First-principles data

bond scission in Ru(CO)4* giving Ru(CO)3* and CO* on the Al-terminated (100) facet of RuAl bearing 14.9 Al adatoms per nm², 1.07 nm² of surface per periodic cell by optB88-vdW//rev-vdW-DF2 (remark: the same calculation in rev-vdW-DF2 missed its lab check on clean surfaces' barriers; the layer is metastable) → ETS − EIS, with the adsorbed reactant as initial state 0.05 eV, energy of the activated complex relative to the reactant in the gas phase -3.18 eV
the gas-phase ion-pair formation e⁻ + ZrCl(NMe2)2 → ZrCl(NMe2)⁻ + NMe2⁺ (rearranged) + e⁻ by PBE0-D3(BJ)//ωB97X-D3(BJ) (remark: not checked against measurements) → thermochemical threshold at 0 K 9.09 eV